{"compound": "Ge", "space_group": "Fd-3m, No. 227", "system": "Na interstitial at the 90° Shockley partial dislocation, Burgers vector 1/6⟨112⟩, line along ⟨110⟩, glide plane (111), core structure: glide set, with the double-period reconstruction, one defect per 16.1 Å of line", "method": "r2SCAN", "nearest-neighbour distance of Na in the bulk, charge state +1 [Å]": 2.61, "q_Löwdin(Na), bulk, defect charge +1 [e]": 0.76}
{"compound": "Si", "space_group": "Fd-3m, No. 227", "system": "Lomer edge dislocation with an Na interstitial, Burgers vector 1/2⟨110⟩, line along ⟨110⟩, glide plane (001), core structure: 5/7 ring, one defect per 15.4 Å of line", "method": "r2SCAN", "remark": "the crystal between the cell's cores is strongly sheared", "nearest-neighbour distance of Na in the bulk, charge state +1 [Å]": 2.51, "q_Löwdin(Na), bulk, defect charge +1 [e]": 0.76}